DFT results

r2SCAN run on V6N (P-31m) finished: DOS near EF (about ±0.2 eV) = 1.284 states/eV per atom
HSE06 run on Zr₂WN (P6₃/mmc) finished: DOS near EF (about ±0.2 eV) = 0.543 states/eV per atom
HSE06 run on ordered Hf₀.₅Ti₀.₅Nb₄ (Cmmm), +3% biaxial strain in the (010) plane finished: DOS near EF (about ±0.2 eV) = 1.122 states/eV per atom
MS-B86bl run on Y₂CrN (R-3m), +3% biaxial strain in the (0001) plane, other dimensions held finished: DOS near EF (about ±0.2 eV) = 0.520 states/eV per atom, mean Fermi speed = 2.994 10⁵ m/s, spin polarization around the Fermi energy = 9.92 %, maximum site-projected spin moment = 3.987 Bohr magnetons, strain energy = 19.68 meV per atom, ⟨σ∥⟩ (tension positive) = 4.961 GPa